Calculated properties

When Cs3Rb2I5 (C2/m) is calculated with DFT (LDA), the electron effective mass is 0.33 m_e.

We ran DFT-r2SCAN on Pb incorporated on the Ga sublattice in L12 Fe3Ga (substitution level 1/8) and found that its lattice constant a is 3.677 Å, its ⟨d⟩ from the doped site to its 12 NNs is 2.682 Å and its atomic volume change ΔΩ/Ω0 is 2.910 %.

When the (100) surface of Nb2RuSi2 (P4/mbm) (12.1 Å thick film) is calculated with PET-MAD-S 1.6 (machine-learned potential), the surface formation energy is 2.71 J/m2.

We ran HSE03+SOC on the (11-20) surface of TiNbMo (P3m1) (4.5 Å thick film) and found that its computed bandgap energy is 0.00 eV.

When Mo incorporated on the Cr sublattice in TiCr2 (Fd-3m) (substitution level 1/16) is calculated with HISS, the N(E) within ~0.4 eV of EF is 0.384 states/eV per atom.

When a neutral Zn-on-Se antisite defect (site 2 of 3) in ordered ZnS0.5Se0.5 (P1) (supercell size: 36 atoms) is calculated with PBEsol+D3 (remark: doubtful: a missing or small moment may come from starting with too little spin, or none), the total spin moment ms of the cell is 0.000 μ_B and the largest local magnetic moment (spin contribution) is 0.000 μ_B.

When Lu substituting for In in delafossite CuInO2 (R-3m) (1 in 7) is calculated with SCAN+rVV10 (remark: doubtful: it includes the strain energy of another functional's geometry), the substitution energy E_sub is -4.80 eV.

When a neutral missing Al atom (site 5 of 6) in Al6PAs3Sb2 (P3m1) (supercell size: 48 atoms) is calculated with DFT-HSE06 (remark: doubtful: the moment doesn't fit the electron count, so bands are partly filled on this k-mesh), the computed widest band gap in the vicinity of the Fermi level is 0.381 eV, the computed energy gap between occupied and unoccupied states is 0.000 eV, the total spin moment ms of the cell is 1.5 μ_B and the largest local magnetic moment (spin contribution) is 0.164 μ_B.

When neutral H in an interstitial position in Ba2ScTiO6 (Fm-3m) (30-atom host supercell, chemical potentials taken from the elemental phases) is calculated with DFT-r2SCAN, the formation energy is -1.75 eV.

We ran DFT-PBEsol on Sb substituting for Te in Ag2HgGeS2Te2 (Fmm2) (1 in 8) and found that its N(E) within ~0.4 eV of EF is 0.168 states/eV per atom.

When TaMoSe4 (Pmma) is calculated with rVV10, the B0 is 46 GPa.

We ran DFT-PBEsol on MgZr3 (Pmmn) and found that its N(E) within ~0.4 eV of EF is 1.052 states/eV per atom.

When the (0001) surface of CoAl3 (P63/mmc) (7.5 Å thick film) is calculated with BEEF-vdW, the N(E) within ~0.2 eV of EF is 0.648 states/eV per atom.

We ran r2SCAN+rVV10 on neutral B in an interstitial position in Zn2Al3 (P-3m1) (Al-rich limit, 35-atom supercell) and found that its formation energy is 0.60 eV.

When Ta2TiCr3P3 (Amm2) is calculated with DFT-PBEsol, the longitudinal wave velocity of the polycrystalline aggregate is 6.807 km/s, the polycrystalline transverse sound velocity is 3.865 km/s and the ΘD (elastic) is 547.2 K.

We ran PBEsol+SOC on ScTe (Fm-3m) and found that its N(E) within ~0.4 eV of EF is 0.843 states/eV per atom.

When Zr2PdPtGe2 (Pmc21) is calculated with MACE-MPA-0 (machine-learned potential), the polycrystalline transverse sound velocity is 2.787 km/s and the ΘD (elastic) is 357.6 K.

We ran DFT-PBEsol on the (001) surface of CuPdBiSe3 (P212121) (13.3 Å thick film) and found that its IP is 5.14 eV.

When the (11-20) surface of BaPdZnAl (R3m) (6.5 Å thick film) is calculated with DFT (LDA) (remark: doubtful: it includes the strain energy of another functional's geometry), the surface formation energy is 0.88 J/m2.

We ran DFT-r2SCAN on Mg4Ag5Bi (P4/mmm) and found that its N(E) within ~0.2 eV of EF is 0.324 states/eV per atom.

When the (100) surface of Bi2O2Se (C2/c) (12.4 Å film) is calculated with vdW-DF2, the IP is 4.62 eV. Measurements on Bi2O2Se (I4/mmm) find an ionisation energy of 5.1 eV (n-type, valence band level).

We ran r2SCAN+D4 on Ga incorporated on the Cd sublattice in ordered Cd0.25Hg0.75S0.25Te0.75 (Pmm2) (substitution level 1/4) (remark: doubtful: it includes the strain energy of another functional's geometry) and found that its substitution energy E_sub is 0.66 eV.

When a sheet of VPtS2Se2 (C2/m) (1 layer) is calculated with r2SCAN+D3(BJ), the energy of cleavage is 0.46 J/m2.

We ran mBEEF on MgHfPtPd (F-43m) and found that its N(E) within ~0.4 eV of EF is 0.507 states/eV per atom.